Simulation summary

compound	symmetry	case	method	remark	result
a single Ag adatom on Mo(110) under 3% of biaxial tension	-	-	PBEsol	the same calculation in r2SCAN+rVV10 missed its lab check on metal adatoms	Ead, free-atom reference (negative for exothermic adsorption) -3.050 eV
amorphous In-Ga-Zn oxide (In:Ga:Zn = 10:1:1)	-	O atom (bonded to 2 In and 1 Ga at 1.81 to 2.11 Å) (the lower in coupling of 2 such), defect-free, quenched sample 5	r²SCAN with semicore states	such values missed their lab check; a learned potential made the glass	electric quadrupole coupling constant C_Q of the O-17 nucleus 4.12 MHz
o-HfO2	Pca21	substitutional Al impurity at the Hf site paired with a substitutional Y impurity at the Hf site (Al_Hf–Y_Hf), charge -1, spin 1/2, about C1 symmetry, nucleus: Hf with 7 O at 2.06 to 2.22 Å, 3.58 Å from the atom with the most spin	HSE06	this charge is never the stable one; the electron may be partly the host's own; the isotropic part lacks core polarization	isotropic hyperfine coupling constant of ¹⁷⁷Hf -8.67 MHz; axial part (A∥ − A_iso)/2 of the ¹⁷⁷Hf hyperfine tensor 0.26 MHz
the reaction SiN(C(CH3)(NCH3))(CH3)* → Me-amd* + Si* on Co/Si-terminated CoSi2(110)	-	Me-amd: N,N'-dimethylacetamidinate	r²SCAN+rVV10//rev-vdW-DF2	not checked against measurements	reaction energy at infinite separation of the adsorbed species 0.21 eV
amorphous In-Ga-Zn oxide (In:Ga:Zn = 3:1:1)	-	In atom (bonded to 5 O; 3.70 Å from the defect) at an O vacancy holding one H (charge +1; as H on metal; the missing O was bonded to 2 In and 2 Zn; nearest metals Zn at 1.9 Å, Zn at 1.9 Å, In at 2.1 Å, In at 2.5 Å and Zn at 3.7 Å)	LAK on r²SCAN geometries	such values missed their lab check, which had only other elements; a learned potential made the glass	¹¹⁵In quadrupolar coupling constant C_Q 128 MHz
amorphous In-Ga-Zn oxide (In:Ga:Zn = 3:2:1)	-	Ga atom (bonded to 4 O; 3.19 Å from the defect) at an O vacancy holding one H (charge -1; as H on metal; the missing O was bonded to 2 In, 1 Ga and 1 Zn; nearest metals Ga at 1.9 Å, Zn at 2.1 Å, In at 2.2 Å, In at 2.4 Å and In at 3.6 Å)	r2SCAN	not checked against measurements; a learned potential made the glass; it may ionize in a larger cell; metals trap two of the electrons, and in HSE06 such forms are almost never as stable as charge +1; without the cell's charged background, about 0.2 eV higher per unit of positive charge; with the core hole its sign may differ	initial-state chemical shift of the Ga 1s binding energy from its mean in the defect-free film 0.07 eV; initial-state gallium 1s core-electron binding energy minus that of the same atom without the defect 0.01 eV
adsorbed MoI4 reacting with adsorbed H to give adsorbed MoI3 plus adsorbed HI on the Si-terminated (110) surface of Mo3Si precovered with 14.8 H per nm²	-	1.35 nm² of surface per periodic cell	harmonic transition-state theory on rev-vdW-DF2	this method missed its lab check on clean surfaces' barriers; the layer rearranges into a higher form than its reference, and a lower one may exist; an adsorbed state may be short-lived; the barrier may be far too high, as the path may not begin at the reactant's lowest pose; only an estimate, as no saddle converged; may be too fast, as any rise to the separated fragments isn't counted	base-10 logarithm of the per-site forward rate constant in s⁻¹ at 200 °C and unit coverages -12.8; base-10 logarithm of the per-site forward rate constant in s⁻¹ at 300 °C and unit coverages -8.1; base-10 logarithm of the per-site forward rate constant in s⁻¹ at 400 °C and unit coverages -4.8
β-N4Si3	-	substitutional C impurity at the Si site paired with a substitutional Ti impurity at the Si site (C_Si–Ti_Si), charge -3, spin 1/2, about C1 symmetry, nucleus: N with 2 Si at 1.67 Å and 1 Ti at 2.04 Å, 2.04 Å from the atom with the most spin	DD-PBE0 on HSE06 geometries	-	¹⁴N Fermi contact hyperfine constant -4.38 MHz; dipolar hyperfine coupling T of ¹⁴N (A∥ = A_iso + 2T) -0.53 MHz; ¹⁴N NQCC 1.21 MHz; net spin within the atom's Voronoi cell 0.014 electrons